{"formula": "magnesium carbodiimide", "sg": "#166", "case": "-1% uniaxial strain along [11-20]", "xc": "DFT-PBEsol", "energy relative to the unstrained structure [meV/atom]": 0.461, "uniaxial tensile stress (negative in compression) [GPa]": -1.227}
{"formula": "magnesium mercury sulfide MgHg2S3", "sg": "#9", "case": "+1.2% uniaxial strain along [010]", "xc": "MACE-MPA-0 (machine-learned potential)", "energy relative to the unstrained structure [meV/atom]": 0.547, "uniaxial tensile stress (negative in compression) [GPa]": 0.568}
{"formula": "Ga2BAs3", "sg": "#119", "case": "-1.5% biaxial strain in the (001) plane", "xc": "PET-MAD-S 1.6+D3(BJ) (machine-learned potential)", "energy relative to the unstrained structure [meV/atom]": 4.468, "mean in-plane stress σ_∥ (positive = tensile) [GPa]": -2.557}
{"formula": "lithium tin iodide LiSn2I5", "sg": "#5", "case": "+1% uniaxial strain along [100]", "xc": "mBEEF", "remark": "doubtful: the cell may not be fully relaxed", "energy relative to the unstrained structure [meV/atom]": -0.040}
{"formula": "SrTaP2O8", "sg": "#12", "case": "+1% biaxial strain in the (001) plane", "xc": "PET-OMAD-S (machine-learned potential)", "energy relative to the unstrained structure [meV/atom]": 1.083, "mean in-plane stress σ_∥ (positive = tensile) [GPa]": 1.294}
{"formula": "MgZn2SSe2", "sg": "I-4m2", "case": "+2% biaxial strain in the (100) plane", "xc": "DFT-PBEsol", "energy relative to the unstrained structure [meV/atom]": 6.061, "mean in-plane stress σ_∥ (positive = tensile) [GPa]": 2.230}
{"formula": "calcium zirconium selenide Ca6ZrSe8", "sg": "#225", "case": "+2.4% biaxial strain in the (111) plane, other dimensions held", "xc": "PET-OMat-S (machine-learned potential)", "energy relative to the unstrained structure [meV/atom]": 9.374, "mean in-plane stress σ_∥ (positive = tensile) [GPa]": 2.165}
{"formula": "Be2Hg2STe3", "sg": "#25", "case": "-3% biaxial strain in the (001) plane, other dimensions held", "xc": "DFT-r2SCAN", "energy relative to the unstrained structure [meV/atom]": 18.22, "mean in-plane stress σ_∥ (positive = tensile) [GPa]": -3.963}
{"formula": "cubic Cs2NaAlF6", "case": "-2% biaxial strain in the (001) plane", "xc": "DFT-r2SCAN", "energy relative to the unstrained structure [meV/atom]": 1.796, "mean in-plane stress σ_∥ (positive = tensile) [GPa]": -0.920}
{"formula": "intermetallic NbAg4", "sg": "#87", "case": "-1% biaxial strain in the (001) plane", "xc": "PET-OMAD-S (machine-learned potential)", "energy relative to the unstrained structure [meV/atom]": 1.095, "mean in-plane stress σ_∥ (positive = tensile) [GPa]": -1.537}
{"formula": "hexagonal gallium monophosphide", "case": "+1.5% biaxial strain in the (10-10) plane", "xc": "DFT-PBEsol", "energy relative to the unstrained structure [meV/atom]": 5.112, "mean in-plane stress σ_∥ (positive = tensile) [GPa]": 2.661}
{"formula": "barium silver gold fluoride BaAgAuF6", "sg": "#5", "case": "+4.5% shear strain between [001] and [010]", "xc": "DFT-PBEsol", "energy relative to the unstrained structure [meV/atom]": 0.382, "shear stress [GPa]": 0.163}
{"formula": "NaO2Cl", "sg": "C2/c", "case": "+1% uniaxial strain along [001]", "xc": "DFT-PBEsol", "energy relative to the unstrained structure [meV/atom]": 0.210, "uniaxial tensile stress (negative in compression) [GPa]": 0.446}
{"formula": "ZnGa4P4S", "sg": "R3m", "case": "+1% biaxial strain in the (11-20) plane", "xc": "MACE-MPA-0 (machine-learned potential)", "energy relative to the unstrained structure [meV/atom]": 1.898, "mean in-plane stress σ_∥ (positive = tensile) [GPa]": 1.451}
{"formula": "potassium indium oxide KInO2", "sg": "#194", "case": "+2% biaxial strain in the (11-20) plane, other dimensions held", "xc": "DFT-PBEsol", "energy relative to the unstrained structure [meV/atom]": 7.452, "mean in-plane stress σ_∥ (positive = tensile) [GPa]": 3.953}
{"formula": "Ag2GeS2Te", "sg": "Cmc21", "case": "+1.5% shear strain between [010] and [001]", "xc": "DFT-PBEsol", "energy relative to the unstrained structure [meV/atom]": 0.251, "shear stress [GPa]": 0.220}
{"formula": "tetragonal strontium molybdate(VI)", "case": "+1.5% biaxial strain in the (100) plane", "xc": "r2SCAN+rVV10", "energy relative to the unstrained structure [meV/atom]": 2.192, "mean in-plane stress σ_∥ (positive = tensile) [GPa]": 1.612}
{"formula": "B3 aluminum monophosphide", "case": "-2.4% biaxial strain in the (111) plane", "xc": "DFT-r2SCAN", "energy relative to the unstrained structure [meV/atom]": 15.63, "mean in-plane stress σ_∥ (positive = tensile) [GPa]": -5.234}
{"formula": "intermetallic Zr4CdGa", "sg": "#97", "case": "+2% uniaxial strain along [110], other dimensions held", "xc": "MACE-MPA-0 (machine-learned potential)", "energy relative to the unstrained structure [meV/atom]": 3.516, "uniaxial tensile stress (negative in compression) [GPa]": 2.548}
{"formula": "Ca3AlO", "sg": "Pm-3m", "case": "+0.5% uniaxial strain along [110]", "xc": "DFT (LDA)", "remark": "doubtful: the k-mesh, or the interpolation on it, may be too coarse", "energy relative to the unstrained structure [meV/atom]": 0.147, "uniaxial tensile stress (negative in compression) [GPa]": 0.443}
{"formula": "PoCl", "sg": "#12", "case": "+2.25% biaxial strain in the (001) plane, other dimensions held", "xc": "DFT (LDA)", "remark": "doubtful: it relaxed to a cell whose proportions differ from the given one's by over 8%", "energy relative to the unstrained structure [meV/atom]": 6.769, "mean in-plane stress σ_∥ (positive = tensile) [GPa]": 1.571}
{"formula": "Si5C3Ge2", "sg": "#119", "case": "+0.8% biaxial strain in the (001) plane", "xc": "GFN1-xTB (tight binding)", "energy relative to the unstrained structure [meV/atom]": 1.277, "mean in-plane stress σ_∥ (positive = tensile) [GPa]": 1.883}
{"formula": "AlB2N3", "sg": "#44", "case": "-1% uniaxial strain along [010]", "xc": "DFT-r2SCAN", "energy relative to the unstrained structure [meV/atom]": 1.473, "uniaxial tensile stress (negative in compression) [GPa]": -6.191}
{"formula": "Mg2Si", "sg": "Fm-3m", "case": "-1.2% uniaxial strain along [001]", "xc": "PBEsol+D3(BJ)", "energy relative to the unstrained structure [meV/atom]": 1.089, "uniaxial tensile stress (negative in compression) [GPa]": -1.414}
{"formula": "zinc-blende indium monoantimonide", "sg": "#216", "case": "+2% biaxial strain in the (001) plane", "xc": "WC", "energy relative to the unstrained structure [meV/atom]": 4.011, "mean in-plane stress σ_∥ (positive = tensile) [GPa]": 1.089}
{"formula": "Sc3Se2S", "sg": "#71", "case": "+2% uniaxial strain along [001]", "xc": "SevenNet-0 (machine-learned potential)", "energy relative to the unstrained structure [meV/atom]": 1.427, "uniaxial tensile stress (negative in compression) [GPa]": 1.157}
{"formula": "15R-SiC", "sg": "R3m", "case": "+0.8% biaxial strain in the (11-20) plane", "xc": "DFT-r2SCAN", "energy relative to the unstrained structure [meV/atom]": 2.354, "mean in-plane stress σ_∥ (positive = tensile) [GPa]": 4.512}
{"formula": "Pb2Sn2SeTe3", "sg": "#160", "case": "-1% biaxial strain in the (0001) plane", "xc": "DFT-PBEsol", "energy relative to the unstrained structure [meV/atom]": 1.346, "mean in-plane stress σ_∥ (positive = tensile) [GPa]": -0.695}
{"formula": "hexagonal diamond elemental silicon", "sg": "#194", "case": "+1% uniaxial strain along [0001], other dimensions held", "xc": "PET-MAD-S 1.6 (machine-learned potential)", "energy relative to the unstrained structure [meV/atom]": 1.281, "uniaxial tensile stress (negative in compression) [GPa]": 1.984}
{"formula": "magnesium monoxide", "sg": "#136", "case": "-1% uniaxial strain along [110]", "xc": "BLYP+D3", "energy relative to the unstrained structure [meV/atom]": 0.548, "uniaxial tensile stress (negative in compression) [GPa]": -1.330}
{"formula": "Al3NPAs", "sg": "#156", "case": "+1% biaxial strain in the (11-20) plane, other dimensions held", "xc": "DFT-HSE06", "energy relative to the unstrained structure [meV/atom]": 2.901, "mean in-plane stress σ_∥ (positive = tensile) [GPa]": 2.594}
{"formula": "zinc-blende SiGe", "sg": "#216", "case": "+1% biaxial strain in the (111) plane", "xc": "GFN1-xTB (tight binding)", "energy relative to the unstrained structure [meV/atom]": 2.196, "mean in-plane stress σ_∥ (positive = tensile) [GPa]": 1.512}